AlIn7P7As [Pm], +1.5% (001) biaxial strain, out-of-plane dimension fixed | DFT (r2SCAN) | directionally averaged hole effective mass (harmonic mean): 0.183 mₑ | elastic strain energy: 5.750 meV/atom | ⟨σ_∥⟩ (tension positive): 2.377 GPa
In2PSb [Pmm2] | PBE+D3 (remark: doubtful: it includes the strain energy of another functional's geometry) | heat of formation: -0.1 eV per atom
CuAlSn2O6 [Pmm2] | DFT-LDA | total magnetic moment per atom: 0.0 μB per atom
WVO5 [Pmn2_1] | DFT (PBE) (remark: doubtful) | largest atomic spin magnetic moment: 0.795 μB
Sn2Si3CGe4 [R3m] | PET-MAD-S 1.6 (machine-learned potential) | wavenumber of the lowest-lying optical phonon at the Brillouin zone centre (negative if imaginary): 35.13 1/cm
Co3Fe [Cmmm], uniaxial strain ε = +1.5% along [001] | DFT (PBE) | theoretical energy band gap: 0.0 eV
Mn12HoC6 [R-3m] | DFT (PBE) | average volume per atom: 10 Å³ per atom
Sc2ZnS4, atomically thin sheet, constrained to the ZnAl2S4 lattice | PW91 (remark: doubtful) | work function: 6.8 eV
Nb2S3Se [P3m1] | PBE+D3(BJ) | shear modulus (VRH average): 20.75 GPa | E_Hill: 55.18 GPa | C11: 169.7 GPa | C12: 60.45 GPa | C13: 11.54 GPa | C33: 60.92 GPa
TaP [I41md] | DFT (r2SCAN) | average volume per atom: 16 Å³ per atom
TlMn2V [Fm-3m] | DFT (r2SCAN) (remark: doubtful) | theoretical energy band gap: 0.0 eV
SbCoNi2O6 [R3] | PBE+U | heat of formation: -1.4 eV per atom